amorphous SiO2 surface with 4.1 OH groups per square nanometer, reaction O-H* + O-B(OEt)2* → (O)2B(OEt)* + EtOH (later ligand exchange; following O-H* + B(OEt)3 → O-B(OEt)2* + EtOH; the grafted B is bonded to one O of the surface), simulation cell of area 1.45 nm²; HSE06-D3(BJ)//r²SCAN+rVV10 with a CCSD(T) cluster correction (remark: r2SCAN+rVV10 missed its lab check on barriers; one patch of a glass that a learned potential made); barrier height ΔE‡ 1.10 eV; reverse barrier from the adsorbed products 0.47 eV; effective activation barrier E_eff (maximum height of any state above any preceding state, desorption included) 1.10 eV